First-principles data

Crystal & Symmetry & System & Functional & Remark & Result \\
\hline
Ag1 Li1 P2 Y1 & Pmmm & - & DFT-PBEsol & - & electronic density of states near the Fermi level (within about 0.2 eV) 0.380 states/eV per atom \\
hcp Pt & P6$_3$/mmc & - & DFT-PBEsol & - & electronic density of states near the Fermi level (within about 0.2 eV) 1.875 states/eV per atom; average Fermi velocity 3.775 10⁵ m/s \\
TiS2 & P-3m1 & +3% biaxial strain in the (0001) plane, other dimensions held & r2SCAN+rVV10 & doubtful & electronic density of states near the Fermi level (within about 0.2 eV) 0.068 states/eV per atom \\
C1 Ge1 W2 & P6$_3$/mmc & - & rSCAN & - & electronic density of states near the Fermi level (within about 0.2 eV) 0.453 states/eV per atom \\
Al1 Mo6 Pt1 & Pm$\bar{3}$ & - & DFT-PBE & - & electronic density of states near the Fermi level (within about 0.2 eV) 0.525 states/eV per atom \\
H2 In1 O4 Ti1 & Pm & on the lattice of H2InCrO4 & DFT-PBE & - & electronic density of states near the Fermi level (within about 0.2 eV) 0.370 states/eV per atom; spin polarization P close to the Fermi level 96.24 %; largest local magnetic moment (spin contribution) 0.829 Bohr magnetons \\
Ag2PdSn & Pmmn & - & DFT-PBE & - & electronic density of states near the Fermi level (within about 0.2 eV) 0.355 states/eV per atom \\
Nb1 O6 Sr2 Ti1 & P4/mmm & - & DFT-PBEsol & - & electronic density of states near the Fermi level (within about 0.2 eV) 0.191 states/eV per atom \\
Au2 Cu1 & P$\bar{3}$m1 & -0.75% biaxial strain in the (0001) plane & PBE+D3(BJ) & - & electronic density of states near the Fermi level (within about 0.2 eV) 0.289 states/eV per atom; average Fermi velocity 11.38 10⁵ m/s; E(ε) − E(0) 1.417 meV/atom; mean in-plane stress (negative in compression) -1.965 GPa \\
hcp Re & P6$_3$/mmc & - & DFT-PBEsol & - & electronic density of states near the Fermi level (within about 0.2 eV) 0.848 states/eV per atom; average Fermi velocity 5.530 10⁵ m/s \\
TaMo3N4 & P2/m & +2.25% uniaxial strain along [001], other dimensions held & DFT-r2SCAN & - & electronic density of states near the Fermi level (within about 0.2 eV) 0.490 states/eV per atom; E(ε) − E(0) 12.26 meV/atom; longitudinal stress in uniaxial tension (+) or compression (−) 16.95 GPa \\
Au1 Ga1 Li2 & F$\bar{4}$3m & - & DFT-PBEsol & - & electronic density of states near the Fermi level (within about 0.2 eV) 0.292 states/eV per atom; average Fermi velocity 10.45 10⁵ m/s; free-carrier plasma energy averaged over all directions 7.750 eV; directionally averaged resistivity–mean free path product 8.833 10⁻¹⁶ Ω m² \\
Bi1 Cu6 Ga1 & P$\bar{6}$m2 & +0.5% biaxial strain in the (0001) plane & RPBE & - & electronic density of states near the Fermi level (within about 0.2 eV) 0.306 states/eV per atom \\
N3 W4 & I4/mmm & at 2 GPa & DFT-PBE & - & electronic density of states near the Fermi level (within about 0.2 eV) 0.686 states/eV per atom \\
Au2I3 & R-3c & at 8 GPa & DFT (LDA) & - & electronic density of states near the Fermi level (within about 0.2 eV) 0.700 states/eV per atom \\
Mn1 Ni2 & P$\bar{3}$m1 & - & DFT-PBE & - & electronic density of states near the Fermi level (within about 0.2 eV) 1.778 states/eV per atom; average Fermi velocity 2.477 10⁵ m/s; VRH shear modulus G 105.3 GPa; polycrystalline Young's modulus (Hill) 276.4 GPa; C$_{11}$ 418.5 GPa; C$_{12}$ 197.7 GPa \\